DFT results

Task: estimate the DD-PBE0 result for a doubly H-occupied O vacancy in a-InGaZnO4 (quench rate 3×10¹² K/s) (mean over sites) (remark: a learned potential made the glass; not checked against measurements).
Answer: insertion energy per H into the vacancy from H2 gas, empty charge state 0, filled charge state 0, EF = CBM (negative means favourable) 0.19 eV and insertion energy per H into the vacancy from H2 gas, empty charge state +2, filled charge state 0, EF = CBM (negative means favourable) -0.23 eV

Q: What does HSE06 + one-dimensional multiphonon theory give for a Mg-on-Hf substitution (MgHf) in monoclinic HfO2 (net spin 1 μB at charge +1 and 0 μB at charge 0) (remark: the same atoms are lower as another defect; the host also self-traps holes; from an extrapolated curve; near or past the s-wave limit, so it only shows fast capture; such values missed their lab check badly, and real capture can be far faster)?
A: The σp (direct multiphonon, 300 K, q = 0) is 5.7e-14 cm², the σp (direct multiphonon, 150 K, q = 0) is 6.9e-14 cm², the σp (direct multiphonon, 450 K, q = 0) is 5.3e-14 cm², the direct multiphonon hole capture coefficient at 300 K for the defect in charge state 0 is 3.8e-07 cm³/s and the thermal activation energy of σp near 300 K, hole capture by the defect in charge state 0 is -0.01 eV.

Q: What does rev-vdW-DF2 give for the dissociation of adsorbed MoO(OH)Cl2 into adsorbed MoO2Cl2 and H on Mo(111) (remark: this method missed its lab check)?
A: The forward activation barrier from the adsorbed reactant is 0.88 eV.

Task: estimate the PBEsol on HSE06 geometries result for the N interstitial (N(i)) in quartz (SiO2) in P3_221 (charge 0, spin 1/2, about C1 symmetry, nucleus: Si with 3 O at 1.60 to 1.61 Å and 1 N at 1.74 Å, 2.41 Å from the atom with the most spin).
Answer: spin density integrated over the atom's Voronoi cell 0.014 electrons

Q: What does r2SCAN+rVV10 give for Hf(NO3)4 adsorbed on a full inhibitor layer of acetylacetone (enol) (bound by Hacac → C5H7O2* + ½ H2; 2.5 per nm²) on clean ruthenium (0001) surface (1.57 nm² cell) (remark: it binds more strongly between the inhibitors; the adsorbed precursor is ionized, so this holds only at about one per cell)?
A: The shortest O–C distance between the molecule and an inhibitor (O in the molecule, C in the inhibitor) is 2.91 Å, the elevation of the precursor's Hf above the highest non-hydrogen atom of the undisturbed layer is 0.3 Å and the net charge of the adsorbed molecule by Bader charge analysis is -0.44 e.

Task: estimate the PW6B95-D3(BJ)//ωB97X-D3(BJ) result for the reactant complex of the gas-phase reaction CoCp(CO)2 + Si(OH)(NH2)3 → Co(OSi(NH2)3)(CO)2 + CpH (singlet; second reactant: a molecular model of a silanol on nitride; surface modeled: silicon nitride) (remark: not checked against measurements).
Answer: 298 K enthalpy referenced to the isolated reactants -24.5 kJ/mol

Task: estimate the r2SCAN on r2SCAN+rVV10 geometries result for one Ne atom in amorphous Al2O3 (at one cell's lowest site, centred 2.58 Å from the nearest atom of the undisturbed glass, closest contact Ne to O 2.65 Å) (remark: not checked against measurements; a learned potential made the glass).
Answer: dissolution energy (referenced to the free gas, negative if favorable) 0.14 eV